With DFT (r2SCAN), we obtain for the Nd-Ni-In compound Nd₂Ni₂In (Immm) a mean atomic volume of 21 Å3/atom.
With G0W0 with spin-orbit coupling, we obtain for Hg₂SO₃F₄ (P2₁/c) a theoretical energy gap of 4.0 eV.